DFT results

DFT-PBEsol gives Eu-site La in EuPt₄In (space group F4̄3m) (sublattice concentration 1/4) a mean density of states in a window of roughly ±0.4 eV centred on EF of 1.213 states/eV per atom, a near-EF spin polarization of 67.45 %, a net magnetic moment of the simulation cell (spin only) of 19.81 μ_B and a max. atomic spin moment ms of 6.613 μ_B.
DFT-HSE06 gives vanadium-site W in Ta₂VMoC₂ (space group P3m1) (sublattice concentration 1/4) a mean density of states in a window of roughly ±0.4 eV centred on EF of 0.338 states/eV per atom.
r2SCAN-L predicts that Sc-site Zr in ScAu₂AgGa₂ (space group P3̄m1) (sublattice concentration 1/6) has a mean density of states in a window of roughly ±0.4 eV centred on EF of 0.463 states/eV per atom.
DFT-HSE06 predicts that a neutral Ga-on-Te antisite in CuGa2Te4 (space group I-42m) (35-atom cell) has a mean density of states in a window of roughly ±0.4 eV centred on EF of 0.309 states/eV per atom.
SG4 gives Mg substituting for Ti (site 2 of 4) in Ti9NbZn2 (space group P4/mmm) (1 in 18) a mean density of states in a window of roughly ±0.4 eV centred on EF of 1.319 states/eV per atom.
optB86b-vdW gives Fe4Co (space group P-3m1) a mean density of states in a window of roughly ±0.4 eV centred on EF of 1.481 states/eV per atom.
DFT-PBEsol predicts that neutral N at an interstitial site in ZrBi (space group P2₁3) (32 atoms/cell) has a mean density of states in a window of roughly ±0.4 eV centred on EF of 0.484 states/eV per atom.
DFT-PBEsol predicts that C-site P (next to 4 Si) in Ge₃Si₁₁C₂ (space group P1) (sublattice concentration 1/4) (remark: doubtful: the cell isn't fully relaxed) has a mean density of states in a window of roughly ±0.4 eV centred on EF of 0.150 states/eV per atom.
MS-PBEl gives As-site Sb in Al₂PAs (space group R3̄m) (5.56% Sb doping) a mean density of states in a window of roughly ±0.4 eV centred on EF of 0.275 states/eV per atom.
GAM predicts that Ti₃VTe₈ (space group R3̄m) has a mean density of states in a window of roughly ±0.4 eV centred on EF of 0.606 states/eV per atom, a near-EF spin polarization of 26.64 % and a max. atomic spin moment ms of 1.724 μ_B.
DFT (LDA) predicts that a neutral Al vacancy in Ca3Mg2Al (space group Cmmm) (36-atom cell) has a mean density of states in a window of roughly ±0.4 eV centred on EF of 0.750 states/eV per atom.
DFT-PBEsol gives Ta₂MnRu₃ (space group P4/mmm) a mean density of states in a window of roughly ±0.4 eV centred on EF of 0.635 states/eV per atom, a near-EF spin polarization of 14.55 % and a max. atomic spin moment ms of 3.574 μ_B.
DFT-HSE06 predicts that a neutral C interstitial in Ti5Te8 (space group C2/m) (26-atom cell) has a mean density of states in a window of roughly ±0.4 eV centred on EF of 0.411 states/eV per atom.
r2SCAN+rVV10 predicts that a neutral Mn-on-Sb antisite defect in MnSnSb₂O₈ (space group Cmmm) (24 atoms/cell) (remark: not the ground state) has a mean density of states in a window of roughly ±0.4 eV centred on EF of 0.145 states/eV per atom, a near-EF spin polarization of 99.24 %, a net magnetic moment of the simulation cell (spin only) of 12 μ_B and a max. atomic spin moment ms of 3.948 μ_B.
DFT-HSE06 predicts that Ni-site Zn in ScNi₄Au (space group F4̄3m) (6.25% Zn doping) has a mean density of states in a window of roughly ±0.4 eV centred on EF of 0.478 states/eV per atom.
DFT-HSE06 predicts that neutral H at an interstitial site in Hf₄NbCN₄ (space group R3m) (30 atoms/cell) has a mean density of states in a window of roughly ±0.4 eV centred on EF of 0.256 states/eV per atom.
DFT-r2SCAN gives a neutral Ni-site vacancy (next to 2 Fe, 8 Ni and 2 Pt) in FePt₃Ni₁₂ (space group I4/mmm) (32 atoms/cell) a mean density of states in a window of roughly ±0.4 eV centred on EF of 0.922 states/eV per atom, a near-EF spin polarization of -65.75 %, a net magnetic moment of the simulation cell (spin only) of 26.81 μ_B and a max. atomic spin moment ms of 3.282 μ_B.
MN15-L gives O-site S in Fr₂WOCl₅ (space group I4mm) (sublattice concentration 1/4) a mean density of states in a window of roughly ±0.4 eV centred on EF of 0.313 states/eV per atom.
rev-vdW-DF2 gives Se-site Te (site 3 of 4) in 4H-niobium diselenide (space group P6̄m2) (sublattice concentration 1/24) a mean density of states in a window of roughly ±0.4 eV centred on EF of 0.751 states/eV per atom.
r2SCAN+D3(BJ)-ATM predicts that Y₂PtZn₃ (space group Pmm2) has a mean density of states in a window of roughly ±0.4 eV centred on EF of 0.584 states/eV per atom.
DFT-HSE06 predicts that a neutral W vacancy (next to 4 Ti and 4 W) in TiW (space group Pmmn) (32-atom cell) has a mean density of states in a window of roughly ±0.4 eV centred on EF of 0.823 states/eV per atom.
DFT-r2SCAN predicts that F-site S (site 2 of 3) in Pd₂F₅ (space group P1̄) (sublattice concentration 1/20) has a mean density of states in a window of roughly ±0.4 eV centred on EF of 0.492 states/eV per atom.
HISS predicts that Nb-site Ta (site 1 of 2) in a sheet of Nb₂Se₃ (sublattice concentration 1/14) (remark: doubtful: the cells may differ in a second way, such as a distortion that only some of them made, so their differences needn't come from the stated change) has a mean density of states in a window of roughly ±0.4 eV centred on EF of 0.221 states/eV per atom.
DFT-PBEsol gives Zr-site Ta in ZrNi₂Si₂ (space group I4/mmm) (sublattice concentration 1/5) a mean density of states in a window of roughly ±0.4 eV centred on EF of 0.600 states/eV per atom.